First-principles data

crystal & symmetry & case & theory & result \\
\hline
aluminium niobate & P2$_1$ & - & MACE-MPA-0 (machine-learned potential) & lowest zone-centre optic mode frequency (negative when imaginary) 117.9 cm⁻¹ \\
MgZn2O3 & P-3m1 & - & DFT (PBEsol) & lowest zone-centre optic mode frequency (negative when imaginary) 119.7 cm⁻¹; mean clamped-ion dielectric constant 4.470 \\
NbBi & I4$_1$md & +1.6% biaxial strain in the (001) plane, other dimensions held & DFT-LDA & lowest zone-centre optic mode frequency (negative when imaginary) 83.43 cm⁻¹ \\
InGa$_3$Se$_3$S & P3m1 & +4.5% uniaxial strain along [1-100], other dimensions held & PET-MAD-S 1.6+D3(BJ) (machine-learned potential) & lowest zone-centre optic mode frequency (negative when imaginary) 17.58 cm⁻¹ \\
HfZr$_2$Ge$_2$O$_{10}$ & R-3m & - & MACE-MPA-0 (machine-learned potential) & lowest zone-centre optic mode frequency (negative when imaginary) -114.0 cm⁻¹ \\
orthorhombic LaScO3 & Pnma & +4.5% uniaxial strain along [100], other dimensions held & DFT (PBEsol) & lowest zone-centre optic mode frequency (negative when imaginary) 82.30 cm⁻¹ \\
TiCu & P-6m2 & -0.8% biaxial strain in the (0001) plane & DFT (PBEsol) & lowest zone-centre optic mode frequency (negative when imaginary) 121.3 cm⁻¹ \\
anduoite (ruthenium diarsenide) & - & - & DFT (r2SCAN) & lowest zone-centre optic mode frequency (negative when imaginary) 134.0 cm⁻¹ \\
LuOI & P4/nmm & +1% biaxial strain in the (001) plane & PBE+D3(BJ) & lowest zone-centre optic mode frequency (negative when imaginary) 49.83 cm⁻¹; mean clamped-ion dielectric constant 5.070; static refractive index n(0) averaged over directions 2.252; Δn (n$_e$ − n$_o$) -0.219 \\
SnSi$_3$ & R3m & - & GFN1-xTB (tight binding) & lowest zone-centre optic mode frequency (negative when imaginary) 57.50 cm⁻¹ \\
CsCl-type CoFe & - & +1% biaxial strain in the (001) plane & MEAM (force field) & lowest zone-centre optic mode frequency (negative when imaginary) 281.3 cm⁻¹ \\
Mn$_5$Fe$_3$ & I4/mmm & - & MEAM (force field) & lowest zone-centre optic mode frequency (negative when imaginary) 75.62 cm⁻¹ \\
In$_2$TeSe & P6$_3$mc & - & PET-OMAD-S+D3(BJ) (machine-learned potential) & lowest zone-centre optic mode frequency (negative when imaginary) 19.96 cm⁻¹ \\
lanthanum trifluoride & Pnma & +0.5% uniaxial strain along [100] & DFT (PBE) & lowest zone-centre optic mode frequency (negative when imaginary) 75.12 cm⁻¹ \\
alpha-quartz silicon dioxide & P3$_1$21 & -1% biaxial strain in the (0001) plane & Vashishta (force field) & lowest zone-centre optic mode frequency (negative when imaginary) 116.2 cm⁻¹ \\
ZrTiCo$_2$Bi$_2$ & P-4m2 & on the lattice of ZrTiCo2Sb2 & DFT (r2SCAN) & lowest zone-centre optic mode frequency (negative when imaginary) 81.00 cm⁻¹ \\
Cd$_2$ZnS$_2$Se & P3m1 & +3.6% uniaxial strain along [11-20] & DFT (PBE) & lowest zone-centre optic mode frequency (negative when imaginary) 37.67 cm⁻¹ \\
rock-salt ZrN & Fm-3m & +2.4% biaxial strain in the (001) plane, other dimensions held & PET-MAD-S 1.6 (machine-learned potential) & lowest zone-centre optic mode frequency (negative when imaginary) 413.9 cm⁻¹ \\
Mg$_2$CdZnS$_4$ & I-42m & -2.4% biaxial strain in the (001) plane & DFT (PBE) & lowest zone-centre optic mode frequency (negative when imaginary) 75.02 cm⁻¹; mean clamped-ion dielectric constant 4.922; static refractive index n(0) averaged over directions 2.219; Δn (n$_e$ − n$_o$) -0.012 \\
Na$_2$CoGeO$_4$ & P-3m1 & - & PET-OMat-S (machine-learned potential) & lowest zone-centre optic mode frequency (negative when imaginary) -92.32 cm⁻¹ \\
SrAsFeReO6 & R3 & - & PET-OMat-S (machine-learned potential) & lowest zone-centre optic mode frequency (negative when imaginary) 62.29 cm⁻¹ \\
gallium orthotantalate & P3$_1$21 & - & MACE-MPA-0 (machine-learned potential) & lowest zone-centre optic mode frequency (negative when imaginary) 17.55 cm⁻¹ \\
Mg2Zn5O7 & R3m & - & rigid-ion Morse (force field) & lowest zone-centre optic mode frequency (negative when imaginary) 39.68 cm⁻¹ \\
hcp ruthenium metal & - & - & CHGNet 0.3.0 (machine-learned potential) & lowest zone-centre optic mode frequency (negative when imaginary) 82.36 cm⁻¹ \\